Mg$_4$Mn$_4$Si$_3$Ge [I4mm], +1% uniaxial strain along [110] / r²SCAN (remark: not the ground state; doubtful: the cells may be in different spin or electronic states, so their differences needn't come from the stated change) / average DOS within approximately ±0.4 eV of the Fermi level 0.516 states/eV per atom / spin polarisation in the vicinity of the Fermi level -0.78 % / largest local magnetic moment (spin contribution) 3.230 Bohr magnetons / total energy per atom referenced to zero strain -1.366 meV/atom / σ$_{uniaxial}$ (tensile > 0) -1.555 GPa
CrZrWN$_3$ [P3m1] / r²SCAN / average DOS within approximately ±0.2 eV of the Fermi level 0.432 states/eV per atom
CoSn2 [I4/mcm], -3% uniaxial strain along [110] / GGA-PBEsol (remark: without LO-TO splitting) / highest-frequency Γ mode without LO–TO splitting 235 1/cm
Pt3B2 [R-3c] / r²SCAN / room-temperature resistivity 10 uOhm cm
GaBNP [Pmc2$_1$] / HSE06 / calculated E$_g$ (direct) 1.416 eV
Sc$_3$IrGa$_5$ [P$\bar{6}$2m] / HSE06 / volume 17 Å^3/atom
Cs3Br2I [P-3m1] / TASK / calculated energy band gap 7.0 eV
BeHgZnS3 [P3m1] / HSE06 / calculated E$_g$ (direct) 1.839 eV